| formula | symmetry | system | method | remark | result |
|---|---|---|---|---|---|
| 4H-SiC | P63mc | O on C's site next to Ti on Si's site, 4H polytype, charge -1, spin 1/2, on the hexagonal site of C and the quasi-cubic site of Si, about Cs symmetry, nucleus: O with 2 Si at 1.68 Å and 1 Ti at 2.04 Å, part of the defect, 2.04 Å from the atom with the most spin | r²SCAN on HSE06 geometries | - | Voronoi spin population of the atom 0.001 electrons |
| interstitial H near the interface of Si3N4 on GaN(1-100) | - | 2.2 Å into the GaN from interface 2, bonded to 1 N at charge +1, bonded to 3 Ga at charge -1, Fermi level at the VBM of GaN, against H2 molecules | HISS | one site in one model; its rebonding leaves an atom further out short of a bond; not checked against measurements | defect formation energy in charge state +1 -1.75 eV |
| amorphous ternary oxide containing indium and zinc in a mole ratio of 1 to 1 | - | O atom (neighbours Zn at 2.04 Å (which has 3 O), In at 2.10 Å (6 O), In at 2.15 Å (5 O); 2.36 Å from the defect) at an O vacancy with one H 2.2 Å away (charge -1; as H on metal; the missing O was bonded to 2 In and 1 Zn; the metals nearest to the vacant site are Zn at 1.7 Å, In at 1.7 Å, In at 1.9 Å, Zn at 3.1 Å and Zn at 3.5 Å) | LAK on r²SCAN geometries | such values missed their lab check; a learned potential made the glass; it may ionize in a larger cell; metals trap two of the electrons, and in HSE06 such forms are almost never as stable as charge +1 | ¹⁷O quadrupolar coupling constant C_Q 4.46 MHz; ηQ 0.39 |
| monoclinic HfO2 | P21/c | Sc on Hf's site next to Si on Hf's site, charge -2, spin 1/2, about C1 symmetry, nucleus: O with 1 Si at 1.66 Å, 1 Hf at 2.07 Å and 1 Sc at 2.19 Å, 1.66 Å from the atom with the most spin | DD-PBE0 on HSE06 geometries | - | isotropic hyperfine parameter a for ¹⁷O -50.1 MHz; A_dip(¹⁷O) (A∥ = A_iso + 2A_dip) -9.38 MHz; e²qQ/h for ¹⁷O -3.11 MHz; Voronoi spin population of the atom 0.056 electrons |
| diamond-cubic Ge | Fd-3m | Bi on Ge's site next to Ga on Ge's site, at the measured lattice, charge 0, atom: Ga with 3 Ge at 2.40 Å and 1 Bi at 2.68 Å, part of the defect | r2SCAN | - | Ga Bader charge q (ground state) 0.32 e |
| Pt on Ni's site in amorphous Ni50Ta50 | - | mean over sites | RPBE on r²SCAN geometries | the same calculation in r2SCAN missed its lab check; a learned potential made the glass; only 2 sites gave a value; sites were chosen for an easy hop of the host's atom | difference in vacancy-mediated diffusion activation energy from Ni self-diffusion, taken as barrier difference less vacancy binding energy -0.02 eV |
| amorphous In-Ga-Zn-O (In:Ga:Zn = 3:2:1) | - | Ga atom (with a share of the trapped electrons; neighbours O at 1.83, 1.88 and 1.95 Å; nearest metal In at 2.63 Å; 2.48 Å from the defect) at an O vacancy (charge 0; the missing O was bonded to 1 In, 1 Ga and 1 Zn; nearest metals Zn at 2.1 Å, In at 2.3 Å, Ga at 2.5 Å, Ga at 2.6 Å and Zn at 3.2 Å) | r2SCAN | a learned potential made the glass | increase in s-electron count within the atomic sphere relative to the same atom without the defect 0.07 |
| am-In₂O₃ | - | O atom (bonded to 4 In at 2.21 to 2.38 Å), quenched, defect-free, sample ID 6 | LAK on r²SCAN geometries | such values missed their lab check; a learned potential made the glass | ¹⁷O quadrupolar coupling constant C_Q 2.74 MHz |
| diamond cubic Si | Fd-3m | B on Si's site next to interstitial Mn, net spin 5 μB at charge +1 and 4 μB at charge 0 | HISS | - | mass-weighted atomic displacement between the relaxed +1 and 0 charge states 0.95 amu^½ Å; ΔR_max between charge states +1 and 0 0.07 Å |
| N adatom on Ru(0001) at an hfac precoverage of 1.3×10¹⁴ cm⁻² | - | 1.59 nm² cell, hfac: hexafluoroacetylacetonate | rev-vdW-DF2 | - | net QTAIM charge on the adsorbate -0.86 e; adsorbate-induced work function change 0.02 eV; highest unscaled harmonic adsorbate frequency ω_max 549 1/cm |
| Li/Si co-doped zinc-blende GaN (12.5% Li and 25% Si, as fractions of cation sites) | - | unstressed, disorder represented by a single Ga₃₀Si₁₂Li₆N₄₈ quasirandom cell | r2SCAN | not checked against measurements | energy relative to the wurtzite phase 43.9 meV per formula unit |
| monoclinic O₂Zr | P2₁/c | Ca-on-Zr substitution adjacent to a Ta-on-Zr substitution, charge -2, spin 1/2, about C1 symmetry, nucleus: O with 1 Zr at 1.98 Å, 1 Ta at 2.00 Å and 1 Ca at 2.35 Å, 2.0 Å from the atom with the most spin | r²SCAN on HSE06 geometries | the sign means little, as η is near 1 | e²qQ/h for ¹⁷O -1.56 MHz |
| threefold-coordinated O with a dangling bond (bonded to three Hf) near the a-HfO₂/monolayer-MoS₂ interface | - | 1.4 Å into the amorphous HfO2 from interface 2, total charge 0, reaction: O-H → bare O + H on a nearby anion | RPBE | one path at one site in one model; not checked against measurements | barrier for the forward reaction 0.32 eV; reverse reaction barrier 0.34 eV; ΔE_rxn -0.02 eV |
| (Sc_Mg)_2(V_Mg)_1 in rock-salt MgO, 16-f.u. cell | - | lowest arrangement found, stress-free, space group Fmm2, pseudocubic axes a ≤ b ≤ c | PBEsol on r²SCAN+rVV10 geometries | not checked against measurements | average oxygen Born charge along a -2.07 e; mean O BEC along b -2.07 e; avg. O Born effective charge (BEC, cc component) -2.06 e |
| hydroxylated MgO(111), with 13.1 bridging OH per nm² | - | recoil ejection of Mg from the surface, 0.91 nm² slab at 0 K, Mg launched at 22.13 eV along the outward normal from 2.02 Å below the top atom, 6 bonds to substrate O, single run | r²SCAN molecular dynamics | - | outward z-displacement of Mg at time 4.12 fs 0.54 Å; outward z-displacement of Mg at time 8.49 fs 1.08 Å; outward z-displacement of Mg at time 12.36 fs 1.52 Å; outward z-displacement of Mg at time 17.23 fs 2.06 Å; outward z-displacement of Mg at time 21.49 fs 2.50 Å; outward z-displacement of Mg at time 27.23 fs 3.03 Å |
| amorphous In-Ga-Zn-O (In:Ga:Zn = 1:2:1) | - | Ga atom (bonded to 4 O; 2.09 Å from the defect) at an O vacancy with one H 3.9 Å away (charge -1; as H on metal; the missing O was bonded to 2 Ga and 1 Zn; the metals nearest to the vacant site are Ga at 1.3 Å, Ga at 2.1 Å, In at 2.1 Å, Ga at 3.3 Å and Ga at 3.4 Å) | LAK on r²SCAN geometries | such values missed their lab check; a learned potential made the glass; metals trap two of the electrons, and in HSE06 such forms are almost never as stable as charge +1 | ⁷¹Ga quadrupole coupling C_Q (eQV_zz/h) -11.9 MHz |
| initially bare NbN(100) after substitution of 2.6 N per nm², each by 3 Cl | - | 0.78 nm² surface cell | r²SCAN+rVV10 | from a provisional projection | mean ICOHP of the intact Nb–N back bonds before modification, for surface Nb bonded to 1 Cl of the added atoms -3.80 eV; ICOHP_avg,after of retained Nb–N back bonds for surface Nb coordinated by 1 added Cl -3.62 eV |
| interstitial F in amorphous In-Ga-Zn oxide (In:Ga:Zn = 1:1:4) | - | - | HISS | a learned potential made the glass; not checked against measurements; a lower hop is often missed; one hop doesn't show how mobile it is | σ(Ea) over sites, lowest single hop of F, q = -1 0.32 eV |
| pre-reaction complex of the gas-phase protolysis AlH(CH₃)(OH) + H₂O → AlH(OH)₂ + CH₄ | - | spin singlet | ωB97X-D3(BJ) | - | Al-C internuclear distance for the bond broken in going from reactants to products 1.95 Å; Mayer bond index of the Al-C bond that the reaction cleaves 1.06; H-O internuclear distance for the bond broken in going from reactants to products 0.98 Å; Mayer bond index of the H-O bond that the reaction cleaves 0.93; r(Al–O) for the bond made in the reaction 2.02 Å; MBO(Al–O) for the bond formed during the reaction 0.46 |
| cubic Dy₂O₃ | Ia3̄ | Ce-on-Dy substitution, lattice site of multiplicity 8 and Wyckoff letter a, bonded to 6 O, bond lengths averaging 2.28 Å | DD-RSH-CAM | not checked against measurements | max. stable charge state q 1 e; lowest charge state that is stable -1 e |
| gaseous GaH3(NMe3) | - | name: trihydrido(trimethylamine)gallium | binary-encounter-Bethe (BEB) theory on G0W0 levels//ωB97X-D3(BJ) | not checked against measurements | electron energy E_max at peak ionization cross section 74 eV |
| interstitial O near the interface in model 2 of a-SiO₂ on a-InGaZnO₄ | - | depth of 5.2 Å in amorphous InGaZnO₄ from interface 2, 1 O neighbor(s) in charge state +2, 1 Si and 2 Zn neighbor(s) in charge state -2 | r2SCAN | one site in one model; one charge is only metastable; the glass itself may hold the carrier; its depth differs with its charge; the same calculation in HSE06 missed its lab check | (+2/+1) charge transition level above the VBM of amorphous InGaZnO₄ -0.13 eV |
| In_5 cluster on a 1T-HfS₂ monolayer | - | without surface reaction | PBEsol | the same calculation in r2SCAN+rVV10 missed its lab check; a larger cell may hold a lower, longer shape | relative energy of the upright or heaped isomer with respect to the flat-lying isomer 0.63 eV |
| hydroxylated α-cristobalite SiO₂(101) (single silanols, 4.9 OH/nm²) | - | band of the torsion of OH bonded to Zr (one mode per cell) at the reacting site before the step Zr-O-H* + HfCl4 → Zr-O-HfCl3* + HCl (earlier: ZrCl4 binds at O-H and loses Cl as HCl, then H2O replaces the grafted group's Cl with OH, releasing HCl (three times)), cell area 1.6 nm² | r²SCAN+rVV10 | less sure, as it couples to atoms that were held | contribution of the assigned motion to the band 73 % |